{"compound": "BiRh₄La₂As₃", "space_group": "P4̄m2", "method": "r²SCAN", "principal component of the electric field gradient at the lanthanum site [×10²¹ V/m²]": 5.79, "EFG asymmetry parameter η at the La site": 0.27, "size of the La NMR quadrupolar coupling CQ [MHz]": 28.8, "highest-frequency La NQR line [MHz]": 6.13, "principal component of the electric field gradient at the bismuth site [×10²¹ V/m²]": -53.9, "EFG asymmetry parameter η at the Bi site": 0.00}
{"compound": "Ti₆MnS₁₂", "space_group": "C2/m", "method": "r²SCAN", "principal component of the electric field gradient at the manganese site [×10²¹ V/m²]": -1.99, "EFG asymmetry parameter η at the Mn site": 0.14, "size of the Mn NMR quadrupolar coupling CQ [MHz]": 15.8, "highest-frequency Mn NQR line [MHz]": 4.73}
{"compound": "BaMn4Se8", "space_group": "R-3m", "method": "r²SCAN+rVV10", "principal component of the electric field gradient at the barium site [×10²¹ V/m²]": -14.5, "EFG asymmetry parameter η at the Ba site": 0.00, "size of the Ba NMR quadrupolar coupling CQ [MHz]": 82.7, "highest-frequency Ba NQR line [MHz]": 41.4}
{"compound": "HgF", "space_group": "I4/mmm", "method": "r²SCAN+rVV10", "principal component of the electric field gradient at the fluorine site [×10²¹ V/m²]": 7.06, "EFG asymmetry parameter η at the F site": 0.00}
{"compound": "CaTeO₃·H₂O", "space_group": "P2₁/c", "method": "r²SCAN+rVV10", "principal component of the electric field gradient at the calcium site [×10²¹ V/m²]": -1.71, "EFG asymmetry parameter η at the Ca site": 0.87, "size of the Ca NMR quadrupolar coupling CQ [MHz]": 1.69, "highest-frequency Ca NQR line [MHz]": 0.333, "principal component of the electric field gradient at the tellurium site [×10²¹ V/m²]": -46.1, "EFG asymmetry parameter η at the Te site": 0.08}
{"compound": "IrBa₂O₄", "space_group": "P4/mmm", "method": "r²SCAN", "principal component of the electric field gradient at the barium site [×10²¹ V/m²]": 8.61, "EFG asymmetry parameter η at the Ba site": 0.33, "size of the Ba NMR quadrupolar coupling CQ [MHz]": 49.1, "highest-frequency Ba NQR line [MHz]": 25.0, "principal component of the electric field gradient at the oxygen site [×10²¹ V/m²]": -5.74, "EFG asymmetry parameter η at the O site": 0.19}
{"compound": "C₅H₆ClN₃O", "space_group": "P2₁/c", "method": "r²SCAN+rVV10", "principal component of the electric field gradient at the oxygen site [×10²¹ V/m²]": 16.7, "EFG asymmetry parameter η at the O site": 0.58, "size of the O NMR quadrupolar coupling CQ [MHz]": 10.3, "highest-frequency O NQR line [MHz]": 2.93, "principal component of the electric field gradient at the chlorine site [×10²¹ V/m²]": 33.5, "EFG asymmetry parameter η at the Cl site": 0.13}
{"compound": "GaInZnTe₂Se₂", "space_group": "C2", "method": "r²SCAN+rVV10", "principal component of the electric field gradient at the zinc site [×10²¹ V/m²]": 0.84, "EFG asymmetry parameter η at the Zn site": 0.38, "size of the Zn NMR quadrupolar coupling CQ [MHz]": 2.47, "highest-frequency Zn NQR line [MHz]": 0.721, "principal component of the electric field gradient at the indium site [×10²¹ V/m²]": -2.55, "EFG asymmetry parameter η at the In site": 0.33}